First-principles data

Calculations on Na on Hf's site in monoclinic HfO2 [P21/c] (charge -2, spin 1/2, about C1 symmetry, nucleus: O with 1 O at 2.15 Å and 4 Hf at 2.19 to 2.31 Å, 2.15 Å from the atom with the most spin) with HSE06 (remark: this charge is never the stable one) yield a ¹⁷O HFC principal value Aii (lowest in magnitude) of -22.4 MHz, a ¹⁷O principal hyperfine coupling constant (middle by magnitude) of -23.1 MHz, a principal component of A(¹⁷O) with the largest absolute value of -158 MHz and a core contribution to the ¹⁷O Fermi contact term of 38.1 MHz.